With r2SCAN, we obtain for BaSrZrNbO6 (space group #216) a net magnetic moment of 0.00 μB/atom.
Calculations on Nb2CoPt (space group #123) with r2SCAN yield a net magnetic moment of 0.00 μB/atom.
With r2SCAN, we obtain for V5Mn (space group Imma) a net magnetic moment of 0.00 μB/atom.
Calculations on V3FeIr6 (space group #11) with r2SCAN yield a net magnetic moment of 0.10 μB/atom.
With r2SCAN, we obtain for Mn5Pd6Cu (space group #71) a net magnetic moment of 0.00 μB/atom.
Calculations on V3W3B8 (space group Pmm2) with r2SCAN yield a net magnetic moment of 0.00 μB/atom.
With r2SCAN, we obtain for Ti2RhAl (space group #139) a net magnetic moment of 0.00 μB/atom.
With r2SCAN, we obtain for PdCrTiO6 (space group P42nm) a net magnetic moment of 0.00 μB/atom.